Simulation summary

With HSE06, we obtain for CaIn2BaCl6 [R3] a me* of 0.84 m0.
With r²SCAN, we obtain for an isolated sheet of Zr₃TeSeS₄ (remark: doubtful) a me* of 0.49 m0.
With r²SCAN, we obtain for BiAs₃Te₆ [P2₁/m, no. 11] a me* of 0.19 m0.
Calculations on Sr₂HfSe₄ [P2₁/m, no. 11] (using the Ba₂HfSe₄ cell parameters) with r²SCAN yield a me* of 0.74 m0.
Calculations on CHBr₃ [P6₃, no. 173] (at 8 gigapascals) with rVV10 yield a me* of 0.69 m0.
Calculations on Sr₃Y₂MoO₉ [P3̄m1, no. 164] with revTPSS yield a me* of 0.77 m0.
Calculations on KNa₂YCl₆ [R3, no. 146] with LDA yield a me* of 4.20 m0.
Calculations on Cl [Cmce, no. 64] (at 3 gigapascals) with r2SCAN+D3(BJ) (remark: doubtful) yield a me* of 8.08 m0.